DFT results

Compound & Symmetry & Theory & Remark & E_mix (ref. ReFe and PtFe, both Pmma) [meV atom⁻¹] \\
\hline
RePtFe2 & #12 & MS-PBEl & not the ground state; doubtful: it includes the strain energy of another functional's geometry & 133.2 \\